DFT results

Task: estimate the HSE06 hybrid DFT result for a neutral missing gold atom in tetragonal Au$_{4}$Pd$_{4}$Ba$_{3}$ (I$\bar{4}$2m, No. 121) (periodic cell with 33 atoms).
Answer: D(E) averaged from about 0.4 eV below to about 0.4 eV above E$_{F}$ 0.168 states/eV per atom

Q: What does PET-OMat-S (machine-learned potential) give for a neutral boron interstitial defect in monoclinic Ni$_{4}$Mg$_{3}$P$_{4}$ (C2/m, No. 12) (supercell size: 33 atoms, reference: pure elements)?
A: The E$_{f}$ is 1.56 eV.

Q: What does HSE06 hybrid DFT give for orthorhombic PtCaAs (Pmc2$_{1}$, No. 26)?
A: The calculated HOMO-LUMO gap is 0.167 eV.

Q: What does rVV10 give for lead on the gallium site (site 3 of 8) in triclinic Ga$_{8}$Te$_{4}$Se$_{3}$S (P1, No. 1) (substitution level 1/16) (remark: doubtful: the moment doesn't fit the electron count, so bands are partly filled on this k-mesh)?
A: The net magnetic moment of the simulation cell (spin only) is 0.556 μ_B and the largest single-site spin moment (m$_{max}$) is 0.079 μ_B.

Q: What does r2SCAN meta-GGA give for rhombohedral AuSb (R$\bar{3}$m, No. 166)?
A: The unit-cell edge length a is 4.119 Å and the c-axis lattice parameter is 19.20 Å.

Task: estimate the MS-B86bl result for a 2D sheet of monoclinic Au$_{3}$TlO$_{6}$ (C2/m, No. 12) (2 ML).
Answer: ionisation energy 6.41 eV

Task: estimate the optB88-vdW result for rhombohedral Ti$_{3}$Nb$_{2}$Hf$_{2}$C$_{7}$ (R$\bar{3}$m, No. 166) (remark: doubtful: it includes the strain energy of another functional's geometry).
Answer: ΔE$_{f}$ -0.88 eV atom⁻¹

Task: estimate the GGA-PBEsol result for Er substituting for In in delafossite CuInO2 (R-3m) (1 in 7).
Answer: unit-cell edge length a 3.338 Å, c-axis lattice parameter 17.20 Å, average nearest-neighbor distance at the 6-coordinate dopant site 2.258 Å and ΔV/V (per-atom volumes) 1.478 %

Q: What does PBEsol+DMFT give for iron on the cobalt site (next to 8 Al) in orthorhombic Al$_{3}$Co$_{4}$Ge (Pmmm, No. 47) (substitution level 1/16)?
A: The maximum PM-phase persistent d-shell moment is 0.292 μ_B and the maximum short-time (τ = 0) d-shell moment is 1.598 μ_B.

Task: estimate the r2SCAN meta-GGA result for Ti2ZrMoSe3S5 (Cm).
Answer: D(E) averaged from about 0.4 eV below to about 0.4 eV above E$_{F}$ 0.304 states/eV per atom, spin polarisation of the electronic states near the Fermi level 66.24 % and largest single-site spin moment (m$_{max}$) 1.401 μ_B

Q: What does r2SCAN meta-GGA give for a (100)-oriented surface of tetragonal Al$_{3}$PdSr (I4mm, No. 107) (slab thickness = 6.5 Å)?
A: The mean nearest-neighbour distance is 2.659 Å, the slab thickness d between the centres of the outermost atoms is 4.592 Å and the shortest interatomic distance is 2.427 Å.

Q: What does r2SCAN meta-GGA give for a neutral La-on-Ca antisite in CaLa2Zn (P4mm) (32-atom cell, from the pure elements)?
A: The E$_{f}$ is -0.24 eV.

Q: What does DFT-LDA give for antimony on the sulfur site (site 2 of 10) in triclinic InZn$_{3}$AgS$_{5}$ (P1, No. 1) (substitution level 1/20)?
A: The net magnetic moment of the simulation cell (spin only) is 0.992 μ_B and the largest single-site spin moment (m$_{max}$) is 0.452 μ_B.

Q: What does GGA-PBEsol give for the (100) surface of NdRh2B2C (I4/mmm) (3.8 Å film) (remark: doubtful)?
A: The D(E) averaged from about 0.2 eV below to about 0.2 eV above E$_{F}$ is 1.127 states/eV per atom and the spin polarisation of the electronic states near the Fermi level is 66.28 %.

Task: estimate the LAK result for the (110) surface of Li2CaI4 (C2/m) (13.0 Å film).
Answer: calculated band-gap energy 4.33 eV

Task: estimate the r2SCAN meta-GGA result for a (110)-oriented surface of monoclinic Ge$_{4}$C (C2/m, No. 12) (slab thickness = 7.2 Å).
Answer: work function Φ 4.41 eV

Q: What does r2SCAN meta-GGA give for a (10$\bar{1}$0)-oriented surface of hexagonal GaPd$_{2}$La (P6$_{3}$/mmc, No. 194) (slab thickness = 11.4 Å)?
A: The work function Φ is 3.32 eV.

Q: What does r2SCAN meta-GGA give for the (001) surface of rock-salt TaC (Fm-3m) (6.7 Å film)?
A: The mean nearest-neighbour distance is 2.161 Å, the slab thickness d between the centres of the outermost atoms is 4.644 Å and the shortest interatomic distance is 2.080 Å.

Task: estimate the r2SCAN meta-GGA result for a (100)-oriented surface of tetragonal NiCuLaGe$_{2}$ (P4/nmm, No. 129) (slab thickness = 8.4 Å).
Answer: work function Φ 3.97 eV

Q: What does GGA-PBEsol give for neutral antisite iridium on the gallium sublattice in tetragonal GaIr$_{2}$Ti (I4/mmm, No. 139) (supercell size: 32 atoms, reference: pure elements)?
A: The E$_{f}$ is 1.24 eV.

Task: estimate the HSE06 hybrid DFT result for a (010)-oriented surface of orthorhombic GaInPAs (Pmm2, No. 25) (slab thickness = 6.1 Å).
Answer: surface energy γ 0.70 J/m^2

Task: estimate the r2SCAN+D3(BJ)-ATM result for a (11$\bar{2}$0)-oriented surface of rhombohedral Ga$_{2}$ZnPdSc$_{4}$ (R$\bar{3}$m, No. 166) (slab thickness = 11.7 Å).
Answer: work function Φ 3.84 eV

Q: What does PET-MAD-S 1.6 (machine-learned potential) give for a (11$\bar{2}$0)-oriented surface of hexagonal Sn$_{2}$Pt$_{4}$YCa (P$\bar{6}$m2, No. 187) (slab thickness = 11.3 Å)?
A: The surface energy γ is 1.20 J/m^2.

Q: What does r2SCAN meta-GGA give for a (11$\bar{2}$0)-oriented surface of trigonal AlIn$_{3}$N$_{3}$P (P3m1, No. 156) (slab thickness = 8.9 Å)?
A: The ionisation energy is 4.84 eV.